initially bare Mo(211), after adsorbing 4.1 S per nm², removal of one surface atom as Mo(g), 0.97 nm² cell
functional: r²SCAN+rVV10
remark: not checked against measurements; an upper bound; r2SCAN+rVV10's magnetism here may be an artefact
energy of removal at the most favourable site found, using surface ligands where any are needed: 6.81 eV

Si, substitutional Be (Be_{Si}), charge -1, spin 1/2, about Cs symmetry, nucleus: Si with 1 Be at 2.21 Å and 3 Si at 2.35 to 2.38 Å, 3.64 Å from the atom with the most spin, mean of 2 alike
functional: PBEsol on HSE06 geometries
remark: probably depends on the cell's size
N↑ − N↓ in the atom's Voronoi cell: 0.023 electrons

Hf1 O4 Zr1 (Pc, no. 7), Ti-on-Hf substitution (Ti_{Hf}), spin magnetic moments of 1 and 2 μB in charge states -1 and -2, respectively
functional: DD-r²SCAN + one-dimensional multiphonon theory with HSE06 coupling
remark: from an extrapolated curve; such values missed their lab check badly, and real capture can be far faster
σ_n(T = 300 K) for direct multiphonon capture of an electron at a defect of charge -1: 9.6e-17 cm²

β-Si3N4, C-Ge pair (C_{Si}–Ge_{Si}), charge +1, spin 1/2, about C1 symmetry, nucleus: Si with 4 N at 1.72 to 1.73 Å, 1.72 Å from the atom with the most spin
functional: r²SCAN on HSE06 geometries
remark: the isotropic part lacks core polarization
isotropic ²⁹Si hyperfine parameter A_iso: 30.7 MHz
anisotropic HF interaction constant b for ²⁹Si (defined by A∥ = a + 2b): 0.70 MHz

wurtzite Al0.75Sc0.25N with Hf on 6.25% of the cation sites and compensating vacancies on 2.08% of the cation sites, (0001) film at -1% biaxial strain, one quasi-random Al32Sc12Hf3N48 cell, uniform polarization reversal through the layered hexagonal structure
functional: LDA
remark: the same calculation in r2SCAN+rVV10 missed its lab check; real films switch at far lower fields
intrinsic E_c from the steepest slope of the path (forward): 21.0 MV/cm
intrinsic coercive field from max. dE/dP along the path, backward switching: 20.5 MV/cm

H2O2/HCl-mediated oxidation of the Ge-Ge bond of GeH(GeH3)(OH)-GeH3 (cluster model for Ge) in water, +3 explicit H2O, [preassociated etchant] = 1 M, stepwise oxidation
functional: r²SCAN-D4/SMD//B3LYP-D4
remark: this method missed its lab check
Gibbs free energy of association of the separated reactants into the reactant complex at 25 °C: 5.4 kJ mol⁻¹
Gibbs free energy at 25 °C of adduct intermediate Int1 referenced to the infinitely separated reactants: 12.4 kJ mol⁻¹
Gibbs energy ΔG of the 2nd intermediate (addition complex) relative to the infinitely separated reactants at 25 °C: 28.6 kJ mol⁻¹
Gibbs energy of the third transition state relative to the separated reactants (2 Ge-O bonds form, Ge-Ge breaks, O-O breaks and H transfer, 25 °C): 87.2 kJ/mol
free energy of the product complex with respect to the isolated reactants at 25 °C: -364.6 kJ mol⁻¹

gallium zinc oxide (amorphous, 2 Ga per 1 Zn), O atom (neighbours Ga at 1.83 Å (which has 4 O), Ga at 1.84 Å (4 O), Zn at 1.94 Å (4 O); 2.24 Å from the defect) at an O vacancy holding one H (charge +1; as H on metal; the missing O was bonded to 2 Ga and 1 Zn; nearest metals Ga at 1.6 Å, Zn at 2.4 Å, Ga at 2.4 Å, Ga at 3.1 Å and Ga at 3.1 Å)
functional: r²SCAN ΔSCF
remark: not checked against measurements; a learned potential made the glass; without the cell's charged background, about 0.2 eV higher per unit of positive charge
O 1s core-level binding energy shift relative to the O average in the defect-free film: 0.36 eV

the gas-phase ligand exchange SiH3I + BH3 → SiH4 + BH2I
functional: ωB97M-V//ωB97X-D3(BJ)
remark: not checked against measurements
enthalpy of activation at 298 K (singlet pathway, from separated reactants): 42.5 kJ mol⁻¹

Al2O3 layer on the 4H-SiC(0001) surface, Al atom (bonded to 2 O at 1.77 to 1.79 Å, 1 C at 1.97 Å and 1 Al at 2.59 Å; 2.0 Å from the defect's centre; 1.1 Å into the amorphous Al2O3 from the interface at the C face (000-1) of 4H-SiC) at an O vacancy (charge -1; spin moment 1 μB; 1.8 Å into the amorphous Al2O3 from the interface at the C face (000-1) of 4H-SiC) in a stack
functional: HSE06 ΔSCF
remark: atoms' shifts narrowly missed their lab check; one small model of the interface; the mean of any spin-split line; the frozen core made Al's shifts 12% off in test molecules
E_B(Al 2p, with defect) − E_B(Al 2p, same atom without defect): -1.49 eV

antipolar Pbca-HfO2 with 12.5% of the host cations replaced by scandium and 3.12% of the oxygen sites left vacant to compensate, epitaxially strained to the (111) plane of the polar phase at -2% biaxial strain, in its own lowest-energy orientation, single Hf28Sc4O62 SQS
functional: r²SCAN+rVV10
remark: not checked against measurements
short lattice constant of the pseudocubic cell: 4.985 Å
intermediate pseudocubic lattice parameter: 5.041 Å
longest pseudocubic axis: 5.154 Å

elementary step Al(CH3)BrCl* → Al(CH3)Br* + Cl* on D0₂₃-type ZrAl3(110) with Al termination
functional: harmonic transition-state theory on rev-vdW-DF2
remark: this method missed its lab check on barriers
log10 of the rate constant of the forward reaction in s⁻¹ at 200 °C: 11.1
log10 of the rate constant of the forward reaction in s⁻¹ at 300 °C: 11.3
log10 of the rate constant of the forward reaction in s⁻¹ at 400 °C: 11.5
300 °C reverse rate constant per site at unit coverages, log10(k/s⁻¹): 11.0
log₁₀ of the surface reaction probability per collision from the gas phase at 300 °C: 0.0

α-cristobalite SiO2(101) with 4.9 OCH3 per nm², one impact of a neutral 25 eV Ar atom, incident along the normal, on a line that passes 2.00 Å from H 1.9 Å above the top and 1.51 Å from H 0.6 Å above the top, slab at 0 K, at the moment of the greatest force on the projectile
functional: r²SCAN molecular dynamics
remark: the total energy wasn't well conserved; one trajectory, not a mean
projectile kinetic energy: 2.13 eV

an extra H atom in amorphous Ti47N33O20, in one cell, at the highest saddle of the easiest endless path, with nearby atoms Ti 1.92, Ti 2.11, O 2.17, Ti 2.27, Ti 2.45 Å away, without zero-point energy
functional: r²SCAN
remark: not checked against measurements; for H in metallic glasses such barriers are mostly above the measured ones; a learned potential made the glass
energy barrier to permeation per permeating atom measured from gas-phase H2: 1.17 eV
E_a,diff: 1.69 eV

a shorted capacitor of wurtzite GaN (0001) between N-ended VN(111) electrodes, 8 cation planes thick, rock-salt VN strained to fit the film, abrupt single-domain model
functional: r²SCAN+rVV10
remark: not checked against measurements
minimum in-plane principal strain applied to the electrode to match the film (positive for tension): -3.2 %
principal strain ε_max of the electrode constrained to the film lattice (negative if compressive): -3.2 %

tetragonal N1 W2 (I41/amd, no. 141), Si interstitial migration
functional: HSE06 on r²SCAN geometries
remark: not checked against measurements; the host's order may not be its lowest; a lower, disordered structure isn't counted; a hybrid on so coarse a k-mesh is unreliable in a metal
activation energy for migration within the (001) plane: 1.74 eV

bare Ru(0001), C atom (bonded to O and 2 C, and to Ru of the surface; one of 2 alike) of intact adsorbed 2,2,6,6-tetramethyl-3,5-heptanedione (enol), coverage 0.63 per nm²
functional: RPBE ΔSCF on r²SCAN+rVV10 geometries
remark: its lab check passed, but had no case like this
C 1s BE (vs. E_F, one-point calibration to experiment): 284.99 eV

atomic B on the Si/Ti-terminated C54-TiSi2(131) surface, Miller indices for a < b < c, boron at 1.4 atoms/nm², most favourable site
functional: BEEF-vdW on rescaled rev-vdW-DF2 geometries
remark: the same calculation in rev-vdW-DF2 missed its lab check on pure metals
adsorption energy for BH3(g) + * → B* + 3/2 H2(g) (negative if exothermic): -0.64 eV

indium gallium oxide (amorphous, 1 In per 1 Ga), H on metal at interstitial H (charge -1)
functional: LAK on r²SCAN geometries
remark: such values missed their lab check, which had only other elements; a learned potential made the glass; some sites include a lasting rearrangement of the glass; most sites probably have a lower form
mean magnitude of the nuclear quadrupole coupling constant C_Q of ²H over the 7 sites bonded to 2 In: 0.061 MHz
mean ²H abs(C_Q), 14 sites bonded to 1 In and 1 Ga: 0.083 MHz

amorphous In-Ga-Zn oxide (In:Ga:Zn = 2:3:1), O atom (bonded to 1 In and 2 Ga; to 2 In and 2 Ga without the defect; 2.54 Å from the defect) at an O vacancy with one H 2.9 Å away (charge -1; as H on metal; the missing O was bonded to 1 In and 2 Ga; the metals nearest to the vacant site are Ga at 1.4 Å, Ga at 1.6 Å, In at 2.2 Å, Ga at 2.8 Å and Ga at 3.5 Å)
functional: HSE06 on r²SCAN geometries
remark: such values missed their lab check; a learned potential made the glass; metals trap two of the electrons, and in HSE06 such forms are almost never as stable as charge +1
NQCC C_Q for ¹⁷O: 5.47 MHz

monoclinic HfO2, Nb-Si pair (Nb_{Hf}–Si_{Hf}), in the q = +1 charge state
functional: r²SCAN
net Bader charge of one hafnium atom located 4.5 Å from the centre of the defect: 2.65 e
net Bader charge of one hafnium atom located 4.6 Å from the centre of the defect: 2.65 e

hydroxyl-terminated hexagonal La2O3(0001) with a surface OH density of 10.0 nm⁻², S atom (in SH; bonded to H, and to La of the surface; accepting 5 H bonds from O) of reacted H2S (split into SH (on La) and H (on O)), adsorbed at a surface density of 0.83 × 10¹⁴ per cm²
functional: r²SCAN on r²SCAN+rVV10 geometries
remark: one of several forms of this termination; the surface is metastable, as it has a lower form; other products may be lower; a little less sure, as it converged slowly
Bader charge on S in the core-hole state, including the charge of the hole: -0.32 e
increase in the adsorbate's Bader electron population with the core hole (an overestimate of the charge transfer): 0.23

an extra La atom in borosilicate glass with four B to 15 Si, charge +1, mean over cells
functional: r²SCAN+rVV10 on r²SCAN geometries
remark: not checked against measurements; the glass is a bond-switching model; a lower path may be missing; an electronic state is unsure
activation barrier for moving 10 Å from the ground-state site: 2.34 eV

gallium zinc oxide (amorphous, 1 Ga per 2 Zn), 24 Ga atoms, pristine, quenched model 5
functional: r²SCAN
remark: not checked against measurements; a learned potential made the glass
std dev of initial-state ΔBE(Ga 1s) over atomic sites: 0.24 eV
minimum initial-state Ga 1s binding energy shift relative to the mean: -0.35 eV
maximum initial-state Ga 1s CLS (site BE minus the atoms' mean BE): 0.48 eV

N2H4* → 2 NH2* step on the Rh(211) surface at an EtCp precoverage of 1.7 per nm², lateral cell area: 1.78 nm²
functional: RPBE//rev-vdW-DF2
activation barrier relative to the adsorbed reactant: 0.18 eV
activation barrier for the back reaction starting from separately adsorbed products: 2.45 eV

amorphous indium tungsten oxide (In:W = 14:1 in atomic ratio) with interstitial hydrogen, E_F = E_CBM, μ = ½E(H2)
functional: r²SCAN
remark: a learned potential made the glass; not checked against measurements; single trapped electrons weren't searched, and may be lower in hybrids
sample-to-sample standard deviation of E_form at the most favourable site, charge state +1: 0.17 eV
standard deviation across samples of the formation energy at the most stable site in charge state -1 (hydride only for charge -1): 0.17 eV

Pt adatom on Al(110)
functional: RPBE
remark: the same calculation in r2SCAN+rVV10 missed its lab check on metal adatoms; the adatom is metastable, as it's lower once it enters or rearranges the surface
energy change on adsorbing an isolated atom on the surface (negative if bound): -6.722 eV

bare InP(110), reaction InCl(g) → InCl* (adsorption of a growth species), lateral cell size 1.47 nm²
functional: r²SCAN+rVV10
remark: charges from the smooth valence density
Bader charge of the adsorbed In atom: 0.63 e
Bader charge of the adsorbed Cl atom: -0.65 e

Mn_6 cluster on monolayer MoTe2, most stable configuration found, no reaction with the surface
functional: PBEsol
remark: the same calculation in r2SCAN+rVV10 missed its lab check; rests on an intact structure that is metastable against reacting with the surface; its magnetic state differs between methods
average binding energy per atom of the supported cluster, free-atom reference (positive = bound): 2.35 eV
energy required to break up into separate 3- and 3-atom clusters on the surface: 0.13 eV

Si on Al's site near the interface of amorphous Al2O3 on amorphous SiO2, 0.1 Å into the amorphous Al2O3 from interface 2, at a site bonded to 4 O, Fermi level at the VBM of amorphous Al2O3, against Si and fcc Al
functional: HSE06
remark: one site in one model; a hybrid's energy for a metal is a doubtful reference; not checked against measurements
formation energy (q = +1): -2.38 eV
formation energy (q = 0): 3.18 eV

nonpolar orthorhombic Pbcn polymorph of HfO2 at cation fractions of 6.25% Y and 3.12% W, zero stress, one Hf29Y2WO64 special quasirandom structure (SQS)
functional: HSE06 on r²SCAN+rVV10 geometries
remark: not checked against measurements
ΔE relative to the polar Pca2_1 phase: -6.6 meV per formula unit

single Zn adatom on the diamond(111)–H surface at full termination, one H per top C site
functional: HSE06//r²SCAN+rVV10
remark: the same calculation in r2SCAN+rVV10 missed its lab check on barriers; a barrier under about 0.01 eV isn't resolved
lowest-barrier direction's hop activation energy: 0.002 eV

4H-SiC, defect pair of antisite C on the Si sublattice and a vanadium-on-Si substitution, 4H polytype, charge +1, Cs symmetry, local vibrational mode: the 3rd highest of 6 found about its light atoms, in a phonon gap
functional: HSE06 at r²SCAN's lattice
remark: its lab check passed, but had no case like this; the defect has a further local mode, which wasn't calculated
harmonic vibrational wavenumber: 729 1/cm